According to HSE06@PBE, In$_{2}$O$_{5}$P (space group P-1) has a calculated minimum direct band gap of 3.571 eV.